With learned potential, on a structure that it relaxed and DFT didn't, we obtain for the (10-11) surface of NiAs-type VP (P63/mmc) an adsorption energy of H by a learned potential, which relaxed the structure of -1.09 eV.